adsorbed Co monomer on compressively strained Ti(0001) (3%, biaxial) / DFT-PBEsol (remark: the program warned about an electronic state; functionals disagree on its spin; the clean slab's structure differs between functionals) / adatom–Ti bond length (shortest) at the lowest-barrier diffusion transition state: 2.15 Å / elevation above the unadsorbed surface's outermost atom at the activated state of the easiest hop: 1.19 Å / absolute Hirshfeld spin moment of the adatom at the saddle point of the easiest hop: 0.01 μB
adsorbed Co monomer on a pseudomorphic Ti double layer on Ta(110) / DFT-PBEsol (remark: functionals disagree on its spin; the added element's arrangement is assumed) / shortest adatom–Ti bond length at the global-minimum site: 2.23 Å / height h at the preferred adsorption site, above the top atom of the clean surface: 1.53 Å / Bader partial charge at the energetically preferred site: -0.96 e / adatom local spin magnetic moment, magnitude, by Hirshfeld analysis at the energetically most favorable site: 0.00 μB